Simulation summary

cubic rocksalt (B1) AlN with zinc and silicon substituting 25% and 25% of the cations, respectively (zero external stress, random alloy modelled by one Al24Zn12Si12N48 SQS) was studied in GGA-PBEsol (remark: not checked against measurements), where its unit-cell edge length a equals 4.077 Å. gaseous [ZnCl2]2 (name: zinc dichloride dimer) was studied in B2GP-PLYP-D3(BJ)//ωB97X-D3(BJ) (remark: not checked against measurements), where its IE_ad equals 11.08 eV, its VEA equals 0.64 eV, its electron affinity (adiabatic, anion rearranged) equals 1.87 eV and its vertical detachment energy of the rearranged anion equals 3.61 eV. Within one-shot HSE06 on r²SCAN+rVV10 orbitals and geometries, an isolated slab with 8 metal-atom layers built from bulk P42/nmc HfO2 in the (112) orientation (Miller indices referred to a 3.6 × 3.6 × 5.2 Å cell, 1 H2O adsorbed per 36 Å² surface cell on each side) (remark: not checked against measurements; it may have no barrier to the lower form; only metastable) is found to have a total energy referenced to the bulk monoclinic (P21/c) crystal and isolated H2O molecules at T = 0 K of 315.1 meV per cation. A pair made of hydrogen in an interstitial position and iron in an interstitial position in diamond cubic Si (#227) (total magnetic moment 3 μB for q = +2 and 2 μB for q = +1, metastable configuration at q = +2) was studied in HISS (remark: such values missed their lab check), where its structural relaxation energy of the q = +2 state from the atomic positions of the q = +1 state equals 0.32 eV, its mean number of phonons emitted (Huang–Rhys factor) on relaxing in charge state +2 from the charge +1 geometry equals 20, its accepting-mode phonon energy ħΩ for charge state +2, along the +2/+1 configuration coordinate equals 16 meV, its structural relaxation energy of the q = +1 state from the atomic positions of the q = +2 state equals 0.40 eV, its mean number of phonons emitted (Huang–Rhys factor) on relaxing in charge state +1 from the charge +2 geometry equals 13 and its accepting-mode phonon energy ħΩ for charge state +1, along the +2/+1 configuration coordinate equals 31 meV. Silver substituting for indium in cubic In2O3 (substitutional on Wyckoff letter d (multiplicity 24), surrounded by 6 oxygen atoms averaging 2.19 Å away) was studied in G₀W₀@r²SCAN + r²SCAN relaxation energies (remark: less sure for a partly filled d or f shell; the host's gap may be too narrow; not converged with the cell's size; not checked against measurements), where its (0/+) charge transition level above the VBM equals 1.01 eV and its (−/0) charge transition level above the VBM equals 2.08 eV. C2H6 adsorbed on α-cristobalite SiO2(101) with 4.9 single silanols per nm² (coverage 0.61 per nm², intact) was studied in ωB97M-V//r²SCAN+rVV10 (remark: the same calculation in r2SCAN+rVV10 missed its lab check), where its adsorption energy, defined as E(adsorbate/surface) − E(surface) − E(free adsorbate) equals -0.26 eV. Within rev-vdW-DF2, MoHF4 on Mo(110) (remark: some starts fell apart, so it may be short-lived) is found to have a minimum Mo-Mo bond length between adsorbate and surface of 2.49 Å, a smallest bond length between F of the adsorbate and Mo of the surface of 2.11 Å, a smallest bond length between H of the adsorbate and Mo of the surface of 1.84 Å, a d_max(Mo-F) within the adsorbate of 2.09 Å and a r(Mo–H) within the adsorbate of 1.88 Å. The etch step (*N)2(*NH)SiCl + HCl(g) → (*N)2SiCl2···*NH2 (HCl adding across the Si-N back bond (to *NH)) on β-Si3N4(0001) with 6.0 Cl and 6.0 NH per nm² (1.50 nm² cell) was studied in transition-state theory on rev-vdW-DF2//r²SCAN+rVV10 (remark: r2SCAN+rVV10 missed its lab check on barriers), where its decadic logarithm of the barrier-crossing frequency per vacant site in s⁻¹ from the gas at 1 Torr and 25 °C equals -29.5, its decadic logarithm of the barrier-crossing frequency per vacant site in s⁻¹ from the gas at 1 Torr and 250 °C equals -16.0, its decadic logarithm of the barrier-crossing frequency per vacant site in s⁻¹ from the gas at 1 Torr and 600 °C equals -8.8 and its log10 of the elementary-step rate constant in s⁻¹ from the adsorbed state at T = 25 °C equals -22.9. Within ωB97M(2)//PBE0-D3(BJ), the gas-phase reaction Al(C2H5)2Br → AlH(C2H5)Br + C2H4 (remark: the same calculation in ωB97M-V missed its lab check) is found to have a molar reaction enthalpy at 298 K of 125.4 kJ/mol. Within rev-vdW-DF2, incoming F atom adsorbed on Ir(211) with 16.4 B per nm² already on the surface (cell cross-section 1.09 nm^2) is found to have a sum of net atomic Bader charges over the adsorbate of -0.83 e, a change in work function due to adsorption of 0.01 eV and a wavenumber of the stiffest harmonic adsorbate mode of 708 cm^-1. the gas-phase ion-pair formation e⁻ + Si(NMe2)4 → Si(NMe2)3⁺ + NMe2⁻ + e⁻ was studied in B2GP-PLYP-D3(BJ)//ωB97X-D3(BJ) (remark: not checked against measurements), where its E_th (thermochemical, 0 K) equals 8.54 eV. Within ωB97X-D3(BJ), gaseous Si(CH2tBu)F3⁻ (doublet, anion of: trifluoro(neopentyl)silane) (remark: the ion is at best metastable) is found to have a Si partial atomic charge (Hirshfeld) of 0.19 e, a Hirshfeld charge on the neopentyl ligand of -0.30 e, a Hirshfeld q_min(F) of -0.31 e, a most positive F net atomic charge by Hirshfeld partitioning of -0.28 e, an integrated spin density on the Si atom (Hirshfeld partitioning) of 0.66 and a Hirshfeld spin population on the neopentyl ligand of 0.11. An O atom (bonded to 3 In; 3.37 Å from the defect) at interstitial H (charge +1; as a hydroxyl; nearest metals Ga at 2.5 Å, Ga at 2.6 Å, In at 2.6 Å, In at 2.7 Å and In at 2.7 Å) in a-InGaZnO4 model prepared by cooling at 3 K/ps was studied in LAK on r²SCAN geometries (remark: such values missed their lab check; a learned potential made the glass), where its ¹⁷O quadrupolar coupling constant C_Q equals 3.63 MHz. the reaction CoH(PF3)4(g) + SiH3N(CH3)2(g) → CoSi(s) + 4 PF3(g) + CH3NCH2(g) + 5/2 H2(g) was studied in rev-vdW-DF2 (remark: this method missed its lab check, putting depositions too far uphill), where its electronic energy change of the reaction, ΔE equals 2.18 eV, its reaction free energy ΔG(T = 200 °C, p_i = 1 bar for each gas) equals -2.08 eV, its reaction free energy ΔG(T = 300 °C, p_i = 1 bar for each gas) equals -2.86 eV and its reaction free energy ΔG(T = 400 °C, p_i = 1 bar for each gas) equals -3.64 eV. An O atom (bonded to 3 In and 1 Zn at 2.05 to 2.19 Å) in a-In–Ga–Zn–O with cation ratio In:Ga:Zn = 4:1:1 (quenched sample no. 3, free of defects) was studied in HSE06 on r²SCAN geometries (remark: such values missed their lab check; a learned potential made the glass), where its ¹⁷O quadrupolar coupling constant C_Q equals -2.94 MHz. Within HISS, amorphous indium gallium zinc oxide (In:Ga:Zn = 1:4:1 in atomic ratio) with interstitial oxygen (site that forms a peroxide in charge state 0, with one O bonded to Ga at 1.96 Å and In at 2.28 Å and the other to Ga at 1.97 and 2.11 Å) (remark: a learned potential made the glass; not checked against measurements, and a related check on crystals missed; a single hole may be bound too weakly; one site in one model) is found to have a (−/0) charge transition level below the CBM of 0.68 eV, a (2−/−) charge transition level below the CBM of 2.25 eV, a (−/0) charge transition level above the VBM of 3.13 eV and a (2−/−) charge transition level above the VBM of 1.56 eV.